H₂O* + Br* → HBr* + OH* on Mo(321) | r2SCAN+rVV10//rev-vdW-DF2 (remark: the same calculation in rev-vdW-DF2 missed its lab check) | activation barrier from the separately adsorbed reactants 1.20 eV
the reaction CH2C(C)C* + O* → CHC(C)C* + OH* on Ru(10-15) | RPBE//rev-vdW-DF2 | activation barrier from the separately adsorbed reactants 2.08 eV
reaction Rh(hfac)* + O* → Rh(CF3C(O)CC(CF3)O)* + OH* on Rh(111), hfac: hexafluoroacetylacetonate | optB88-vdW//rev-vdW-DF2 (remark: the same calculation in rev-vdW-DF2 missed its lab check) | activation barrier from the separately adsorbed reactants 1.86 eV
reaction Ir(CH2CHCHCH2)(Cp)* + H* → Ir(CH2CHCHCH2)* + CpH* on Ir(211) | optB88-vdW//rev-vdW-DF2 (remark: the same calculation in rev-vdW-DF2 missed its lab check; the barrier may be far too high, as the path may not begin at the reactant's lowest pose; DFT didn't follow the whole path) | activation barrier from the separately adsorbed reactants 2.30 eV
reaction AlH3Cl* + Cu* → AlH2Cl* + CuH* on Cu(111) | RPBE//rev-vdW-DF2 (remark: the saddle is only one stage's, and another may be higher; DFT didn't follow the whole path) | activation barrier from the separately adsorbed reactants 0.32 eV